AlB2-type NbB2 in P6/mmm
functional: DFT (r2SCAN)
DOS near E_F (about ±0.2 eV): 0.331 states/eV per atom
mean carrier speed at the Fermi energy: 8.520 10⁵ m/s
Hill-averaged shear modulus G_H: 212.5 GPa
isotropic Young's modulus in the Voigt–Reuss–Hill (VRH) scheme: 514.4 GPa
elastic stiffness coefficient c11: 611.0 GPa
elastic stiffness coefficient c12: 120.0 GPa
experimental value: Young's modulus 637 GPa (298 K)